Simulation summary

Q: What does r²SCAN give for Ni4YB (space group P6/mmm, #191) ((10-10) biaxial strain, ε = +1.2%)?
A: The density of states within about 0.4 eV of the Fermi energy is 0.568 states/eV per atom, the E(ε) − E(0) is 3.461 meV atom⁻¹ and the mean in-plane stress σ_∥ (positive = tensile) is 3.763 GPa.

Task: estimate the GGA-PBEsol result for Sn6Co6Mg (space group P6/mmm, #191).
Answer: density of states within about 0.4 eV of the Fermi energy 0.791 states/eV per atom

Task: estimate the GGA-PBE result for V2TiRuO8 (space group Cm, #8) (using the HfTiV2O8 cell parameters).
Answer: density of states within about 0.4 eV of the Fermi energy 0.318 states/eV per atom, spin polarisation near the Fermi level 34.19 % and maximum spin magnetic moment on a single atom 0.432 Bohr magnetons

Task: estimate the LDA result for SnIn2Ti12Si (space group P-6m2, #187).
Answer: density of states within about 0.4 eV of the Fermi energy 1.140 states/eV per atom